formula & space group & case & functional & remark & result \\
\hline
nickel monoaluminide (NiAl) & Pm-3m & atomic Cl_ads on the (110) face, stepped (5 4 -1) surface, unreconstructed, step direction [1-11], 10.5 Å terrace width, Cl midway across the terrace with 9.9 Å of step per Cl, bonded to 1 Ni and 2 Al on the terrace & DFT (PBEsol) & converged only to about 0.04 eV & ΔΦ relative to the clean surface -0.03 eV \\
pristine Pt(111) & - & surface Pt atom (bonded to H and 9 Pt; level with the adsorbate-free surface's top heavy atom; one of 4 alike) beside the adsorbed product of the step H2 → H* + H* (H2 dissociates at a bond to H), adsorbed at an areal density of 0.94/nm² & RPBE ΔSCF on r2SCAN+rVV10 geometries & the program warned about the relaxation's electronic state; the product may have lower forms & BE(Pt 4f7/2) relative to the Fermi edge with single-line experimental calibration 70.83 eV; Pt 4f7/2 BE shift from the substrate signal -0.23 eV \\
Mg3CdTe4 & P-43m & Zn on Mg's site, an ordered alloy, with the pure elements as reservoirs & hybrid DFT (HSE06) & not checked against measurements & E_form (E_F at midgap) 0.88 eV; lowest-formation-energy charge state at midgap 0.00 e; defect formation energy of the 0 charge state for E_F at the valence band edge 0.88 eV \\
adsorbed Si2Cl6 on the Si-terminated (111) surface of NiSi2 at a preadsorbed Si coverage of 15.6 atoms nm⁻² & - & supercell area of 1.15 nm² & rev-vdW-DF2 & this method missed its lab check on clean surfaces & chemisorption or physisorption energy (negative if bound) -0.45 eV; adsorption energy difference from the bare surface (positive if weaker) 0.05 eV \\
gaseous GeH3NH2 & - & - & ωB97X-D3(BJ) & - & dipole moment 1.13 D \\
all-amorphous HfO2-on-Al2O3 stack & - & O atom (bonded to 4 Hf at 2.06 to 2.51 Å; 2.6 Å from the defect's centre; 4.3 Å into the amorphous HfO2 from the interface) at an O vacancy (charge -2; spin moment 2 μB; 5.1 Å into the amorphous HfO2 from the interface) in a stack & PBEsol ΔSCF on HSE06 geometries & atoms' shifts narrowly missed their lab check; one small model of the interface; the mean of any spin-split line; includes a wider rearrangement of the stack & O 1s chemical shift from the average binding energy in the bulk-like region of the amorphous HfO2 in the absence of the defect -0.33 eV \\
gas-phase dissociative electron attachment e⁻ + PtCl2(cod) → PtCl2⁻ + cod & - & cod: 1,5-cyclooctadiene & B2GP-PLYP-D3(BJ)//ωB97X-D3(BJ) & not checked against measurements & 0 K thermochemical limit for the reaction 0.20 eV \\
GaF3(01-12) at its fivefold site & - & ligand transfer F* + SiCl2(CH3)2 → Cl* + SiFCl(CH3)2, which hands Cl to a top Ga atom (originally bonded to 5 F), 2.01 nm² cell & RPBE//r2SCAN+rVV10 & not checked against measurements; the ligand ends on another atom & E(separated products) − E(most strongly bound state found) 0.21 eV \\
gas-phase dissociative ionization e⁻ + SbMe2(NEt2) → SbMe(NEt2) + CH3⁺ + 2 e⁻ & - & - & PBE0-D3(BJ)//ωB97X-D3(BJ) & not checked against measurements & 0 K thermochemical limit for the reaction 12.35 eV \\
diamond-cubic germanium & - & defect pair of interstitial hydrogen and substitutional silicon (H_i–Si_Ge), expt. lattice, charge state 0, total spin 1/2, point group ≈ C3v & hybrid DFT (HSE06) & this charge is never the stable one; probably depends on the cell's size & summed spin population Σρ(Ge) 0.74 electrons; summed spin population Σρ(H) 0.09 electrons; summed spin population Σρ(Si) 0.16 electrons \\
rutile TiO2 & P42/mnm & Co on Ti's site, charge -1, spin 2, about D2h symmetry, nucleus: Ti with 6 O at 1.94 to 1.99 Å, 3.55 Å from the atom with the most spin, mean of 4 alike & DD-PBE0 on HSE06 geometries & the ground state is unsure & Voronoi atomic spin population ρ 0.011 electrons \\
(101) surface of α-cristobalite SiO2 with 4.9 Q³ silanols/nm² & - & band of the bend of OH bonded to Si (mixed with the Si-O stretch of OH bonded to Si; motion of the slab's own bonds; the lower in wavenumber of 2 such; one mode per cell) at the reacting site before the step O-SiMe3* + WF6 → O-WF5* + SiMe3F (earlier: SiMe3(NMe2) binds at O-H and loses NMe2 as HNMe2), 1.6 nm² surface cell & DFT (PBEsol) & not checked against measurements & IR intensity per cell with the field normal to the surface 4.7 km/mol \\